1. LiTaSF4 (P4/nmm): r2SCANh electronic permittivity 2.64, lowest optical vibration at Γ 44 cm⁻¹, highest vibration at Γ, with the longitudinal shift 692 cm⁻¹
2. Ba2WO5 (Pnma): HSE06 electronic permittivity 3.94, lowest optical vibration at Γ -18 cm⁻¹, highest vibration at Γ, with the longitudinal shift 869 cm⁻¹
3. AuBSe2 (Pna21): HSE06 electronic permittivity 8.50, lowest optical vibration at Γ 33 cm⁻¹, highest vibration at Γ, with the longitudinal shift 641 cm⁻¹
4. Ti₃Ge₂O₁₀ (Cmm2): HSE06 electronic permittivity 5.14, lowest optical vibration at Γ -83 cm⁻¹, highest vibration at Γ, with the longitudinal shift 839 cm⁻¹
5. Lu₂Zr₃O₉ (P1̄): r2SCAN electronic permittivity 4.57, lowest optical vibration at Γ 24 cm⁻¹, highest vibration at Γ, with the longitudinal shift 841 cm⁻¹, mean frequency of the polar vibrations 29 cm⁻¹
6. CoSnTa₂O₈ (C2/c): HSE06, on the structure from r2SCAN+U electronic permittivity 4.40
7. Ca₂Hg₂Ti₃GeO₁₂ (P2₁/c): r2SCANh electronic permittivity 5.59, lowest optical vibration at Γ 32 cm⁻¹, highest vibration at Γ, with the longitudinal shift 818 cm⁻¹
8. Zn(OH)₂·H₂O (R3): r2SCAN electronic permittivity 2.32, lowest optical vibration at Γ 70 cm⁻¹, highest vibration at Γ, with the longitudinal shift 3722 cm⁻¹, mean frequency of the polar vibrations 134 cm⁻¹
9. Ga2Al2Sb3As (C2): r2SCANh electronic permittivity 11.03, lowest optical vibration at Γ 71 cm⁻¹, highest vibration at Γ, with the longitudinal shift 348 cm⁻¹
10. Rh2WO6 (P42/mnm): r2SCAN+U electronic permittivity 10.44, lowest optical vibration at Γ 94 cm⁻¹, highest vibration at Γ, with the longitudinal shift 829 cm⁻¹
11. Mg₂Ti₃O₈ (Pmn2₁): r2SCANh electronic permittivity 4.27, lowest optical vibration at Γ 85 cm⁻¹, highest vibration at Γ, with the longitudinal shift 799 cm⁻¹
12. Y2Zr3O9 (P-1): r2SCAN electronic permittivity 4.53, lowest optical vibration at Γ 57 cm⁻¹, highest vibration at Γ, with the longitudinal shift 825 cm⁻¹, mean frequency of the polar vibrations 88 cm⁻¹